First-principles data

Compound & Symmetry & Theory & Remark & Net magnetic moment [μB per atom] & measured \\
\hline
Ba$_{2}$Br$_{6}$Ca & I4/m & r2SCAN+rVV10 & - & 0.0 & - \\
Fe$_{3}$Pt & R$\bar{3}$m & r²SCAN & - & 2.3 & Fe3Pt (Cu3Au (L1_2) type, ordered, Pm-3m): saturation moment per atom 2.2 μB (extrapolated to 0 K, magnetization) \\
B$_{2}$H$_{7}$K & Pmn2$_{1}$ & PBE & - & 0.0 & - \\
Hf$_{2}$N$_{5}$SrTa & Cm & PBEsol & - & 0.0 & - \\
Al$_{3}$Pt$_{3}$Si$_{4}$ & Im$\bar{3}$m & PBE & - & 0.0 & - \\
Rb2TlVO4 & Imm2 & r²SCAN & - & 0.0 & - \\
BCrO$_{4}$Pb & Pnma & r2SCAN+U & - & 0.0 & - \\
Cs$_{3}$F$_{9}$Ho$_{2}$ & P6$_{3}$/mmc & HSE06 & 4f moments left out & 0.0 & - \\
Bi$_{4}$Nd$_{3}$Pd$_{3}$ & I$\bar{4}$3d & r²SCAN & 4f moments left out & 0.0 & - \\
CrO$_{6}$V$_{2}$ & P4$_{2}$/mnm & r²SCAN & - & 0.4 & - \\
BiI3 & Pnma & r2SCAN+D4 & - & 0.0 & - \\
indium telluride chloride & Pnnm & r2SCAN+rVV10 & - & 0.0 & - \\
N$_{2}$Sb$_{2}$ThU & P4/nmm & r²SCAN & the magnetic order is undecided & 0.3 & - \\
Ba$_{2}$InLuSe$_{5}$ & Cmc2$_{1}$ & r2SCAN+rVV10 & - & 0.0 & - \\
Ba$_{2}$InIr$_{3}$ & R$\bar{3}$m & r²SCAN & - & 0.0 & - \\
IrO$_{6}$RuV & P4$_{2}$nm & r²SCAN & - & 0.2 & - \\